pristine β-Si3N4(10-10), surface Si atom (bonded to 3 N, and to Cl of the adsorbate; 0.3 Å above the adsorbate-free surface's top heavy atom) beside intact adsorbed SiH2Cl2, coverage 0.76 per nm²
functional: PBEsol ΔSCF on r2SCAN+rVV10 geometries
remark: its lab check passed, but had no case like this; at best metastable, as a reacted form is lower
Si 2p3/2 core-level binding energy (CLBE, from the surface's pre-adsorption vacuum level, aligned to one measured peak): 108.12 eV
Si 2p3/2 binding energy shift relative to the substrate peak: 0.85 eV

H–Si(100)(2×1) with one Si–H bond per dimer atom, surface Si atom (bonded to 4 Si, and to Cu of the adsorbate; 1.1 Å below the adsorbate-free surface's top heavy atom) beside the adsorbed product of the step Si-H* + Cu(dmap)2 → Si-Cu(dmap)* + Hdmap (dmap = 1-dimethylamino-2-propoxo), coverage 0.85 per nm²
functional: PBEsol ΔSCF on r2SCAN+rVV10 geometries
remark: its lab check passed, but had no case like this; the product may have lower forms
Si 2p3/2 core-level binding energy (CLBE, from the surface's pre-adsorption vacuum level, aligned to one measured peak): 104.18 eV
Si 2p3/2 binding energy shift relative to the substrate peak: 0.18 eV